Calculated properties

Within DFT (r2SCAN), Hf2Zr2RuRh3 (space group Cm, No. 8) (SL with (m, n) = (2, 2)) is found to have a formation energy per atom of -0.9 eV/atom.